Calculated properties

Task: estimate the r²SCAN+SOC result for a zirconium atom occupying a cerium lattice site in CeCoGe3 [I4mm] (substituted fraction x = 1/5).
Answer: substitution energy 1.76 eV

Q: What does MACE-MPA-0+D3(BJ) (machine-learned potential) give for a neutral sulfur monovacancy (site 2 of 4) in HfS4Sn [P-3m1] (relative to the pure elements, supercell of 36 atoms)?
A: The defect formation energy is 3.55 eV.

Q: What does r²SCAN+D3(BJ) give for the Na2O4PTl(100) surface [I-42m] (d_slab = 11.2 Å)?
A: The electron affinity is 3.13 eV.

Task: estimate the HSE06 hybrid DFT result for the Pd2SnTi2(10-11) surface [R-3m] (d_slab = 7.4 Å).
Answer: theoretical band gap 0.00 eV

Task: estimate the HSE06+D3(BJ) result for ordered PdSe0.75S1.25 [P3m1].
Answer: energy of formation -0.33 eV/atom

Task: estimate the r2SCAN meta-GGA result for the Hg2S2Te3Zn3(010) surface [Imm2] (d_slab = 8.5 Å).
Answer: electron affinity 4.08 eV

Task: estimate the r²SCAN+rVV10 result for a nickel atom occupying an arsenic lattice site in trisilver arsenate [P-43n] (substituted fraction x = 1/4).
Answer: density of states within about 0.4 eV of the Fermi level 0.332 states/eV per atom, spin polarisation near the Fermi level -37.34 %, net spin moment of the cell 4.994 μB and largest spin moment on one atom 1.912 μB

Q: What does TASK give for KRhSe2 [P-3m1]?
A: The mean electron mass is 0.47 m_e.

Task: estimate the r2SCAN meta-GGA result for BaGaIn3Mg [P3m1].
Answer: density 5.739 g/cm³, mean distance to the nearest neighbour 3.065 Å, lattice constant a 4.972 Å, lattice constant c 7.783 Å, mean distance from Ga to its 7 nearest neighbours 3.026 Å and mean distance from In to its 7 nearest neighbours 3.073 Å

Task: estimate the r²SCAN+rVV10 result for a neutral In vacancy (site 2 of 2) in Sc2In3GaN6 [C2/m] (36-atom cell, from the pure elements).
Answer: defect formation energy 4.51 eV

Q: What does DFT-LDA give for a free-standing 2D crystal of InS3Sb [C2/m] (1-layer-thick film)?
A: The ionization energy is 5.90 eV.

Q: What does GGA-PBEsol give for the (100) surface of Ti3AuAl2 [Cmmm] (3.9 Å film)?
A: The work function is 3.96 eV.

Task: estimate the MS-B86bl result for Li6TaNbO8 [P-1].
Answer: mean electron mass 1.06 m_e

Task: estimate the GGA-PBEsol result for a neutral Ge-on-Si antisite in GeSi4O10 [F222] (30-atom cell, from the pure elements) (remark: doubtful: it relaxed to a cell whose proportions differ from the given one's by over 8%).
Answer: defect formation energy 3.53 eV

Q: What does GGA-PBEsol give for a neutral scandium-on-bismuth antisite defect in BiO3Sc [P-1] (30-atom supercell)?
A: The median energy of the optical transitions is 6.130 eV.

Q: What does r2SCAN meta-GGA give for the ordered RbCl0.8I0.2(010) surface [C2/m] (d_slab = 9.4 Å)?
A: The mean distance to the nearest neighbour is 3.248 Å, the distance between the film's outermost nuclei is 7.911 Å and the shortest distance between two atoms is 3.170 Å.